r²SCAN run on AgCo3Al4 in P4/mmm finished: energy of formation = -0.42 eV/atom
r²SCAN run on NiVO4 in C2/m, monoclinic finished: energy of formation = -1.86 eV/atom
MACE-MPA-0 (machine-learned potential) run on Pb2ZnS2Se in Cmc2_1, orthorhombic finished: energy of formation = -0.52 eV/atom
SevenNet-l3i5 (machine-learned potential) run on PtBi2 in C2/m finished: energy of formation = -0.24 eV/atom
r²SCAN run on FeCo in R-3m, rhombohedral (remark: doubtful: it relaxed to a cell whose proportions differ from the given one's by over 8%) finished: energy of formation = -0.01 eV/atom
GGA-PBEsol run on Cu2CdSnTe4 in Ama2, orthorhombic finished: energy of formation = -0.16 eV/atom
rev-vdW-DF2 run on GeSb4STe6 in P-3m1, trigonal finished: energy of formation = -0.16 eV/atom
WC run on Y2Ir2Co in Immm finished: energy of formation = -0.58 eV/atom
TM run on CuAuSn8 in C222, orthorhombic (remark: doubtful: it includes the strain energy of another functional's geometry) finished: energy of formation = -0.11 eV/atom
DFT-LDA run on CaPtGe2 in R-3m, rhombohedral (remark: doubtful: it includes the strain energy of another functional's geometry) finished: energy of formation = -0.71 eV/atom
GGA-PBEsol run on YCoAl2 in Cmcm finished: energy of formation = -0.55 eV/atom
SCAN run on Hf4ZrS9Se in P3m1, trigonal (remark: doubtful: it includes the strain energy of another functional's geometry) finished: energy of formation = -1.76 eV/atom
DFT-LDA run on TaW7 in P4/mmm, tetragonal finished: energy of formation = -0.06 eV/atom
r²SCAN run on VZnHgGa in I4/mmm, tetragonal finished: energy of formation = 0.08 eV/atom
DFT-LDA run on MgCdSe2 in P-6m2, hexagonal finished: energy of formation = -0.77 eV/atom
r²SCAN run on Re3Fe7Ni2Pd2 in P4mm, tetragonal (remark: doubtful: it includes the strain energy of another functional's geometry) finished: energy of formation = 0.12 eV/atom